DFT results

Formula	Space group	Functional	ΔE relative to the I41md configuration [meV atom⁻¹]
GeSnC	F222	r2SCAN	5.044